Task: estimate the PBE+D3(BJ) result for a two-dimensional structure of In₃Te₄ (indium telluride) in R3̄m (1-layer-thick film).
Answer: mean distance to the nearest neighbour 2.937 Å, height between the outermost atoms 10.62 Å and lattice constant a 4.259 Å

Q: What does DFT-PBE give for InGaPAs in Cm?
A: The lattice constant a is 13.70 Å, the lattice constant b is 4.127 Å, the lattice constant c is 11.73 Å and the β of the conventional cell is 115.2 °.